DFT results

formula	symmetry	system	method	remark	result
cubic InP	F$\bar{4}$3m	interstitial nickel (Ni$_\text{i}$) diffusion, path: the lowest for long-range travel, charge 0	DFT (PBEsol)	the same calculation in r2SCAN missed its lab check	migration volume (positive if pressure raises the barrier) -1.4 Å3; biaxial strain sensitivity of the activation energy for migration, (001) plane, tension positive 5 meV/%; minimum strain derivative of the migration barrier over orientations, uniaxial stress along [110] (tensile strain positive) -22 meV/%; maximum strain derivative of the migration barrier over orientations, uniaxial stress along [110] (tensile strain positive) 28 meV/%
cassiterite (SnO$_{2}$)	-	interstitial bromine (Br$_\text{i}$) diffusion, path: the lowest for long-range travel along one line, charge +1	hybrid DFT (HSE06)	a rival form or path lies close; not checked against measurements	migration volume (positive if pressure raises the barrier) -0.8 Å3; biaxial strain sensitivity of the activation energy for migration, (001) plane, tension positive -96 meV/%; minimum strain derivative of the migration barrier over orientations, uniaxial stress along [100] (tensile strain positive) -61 meV/%; maximum strain derivative of the migration barrier over orientations, uniaxial stress along [100] (tensile strain positive) 21 meV/%
rutile GeO$_{2}$	-	migration of the Sn$_\text{Ge}$–V$_\text{Ge}$ pair, path: the lowest for long-range travel along one line, charge -4	DFT (PBEsol)	a rival form or path lies close; not checked against measurements	migration volume (positive if pressure raises the barrier) 0.1 Å3; biaxial strain sensitivity of the activation energy for migration, (001) plane, tension positive -2 meV/%; minimum strain derivative of the migration barrier over orientations, uniaxial stress along [100] (tensile strain positive) -108 meV/%; maximum strain derivative of the migration barrier over orientations, uniaxial stress along [100] (tensile strain positive) 107 meV/%
hafnon (HfSiO$_{4}$)	-	interstitial gold (Au$_\text{i}$) diffusion, path: the lowest for long-range travel along one line, charge -1	DFT (PBEsol)	a rival form or path lies close; not checked against measurements	migration volume (positive if pressure raises the barrier) 0.0 Å3; biaxial strain sensitivity of the activation energy for migration, (001) plane, tension positive -27 meV/%; minimum strain derivative of the migration barrier over orientations, uniaxial stress along [100] (tensile strain positive) -24 meV/%; maximum strain derivative of the migration barrier over orientations, uniaxial stress along [100] (tensile strain positive) -1 meV/%
rhombohedral LaAlO3	R-3c	Ag migration by the interstitial mechanism, path: the lowest for long-range travel, charge +1	hybrid DFT (HSE06)	rough, as the host's stress is far from linear; a rival form or path lies close; not checked against measurements	migration volume (positive if pressure raises the barrier) 5.3 Å3; biaxial strain sensitivity of the activation energy for migration, (001) plane, tension positive -40 meV/%; minimum strain derivative of the migration barrier over orientations, uniaxial stress along [100] (tensile strain positive) -140 meV/%; maximum strain derivative of the migration barrier over orientations, uniaxial stress along [100] (tensile strain positive) 81 meV/%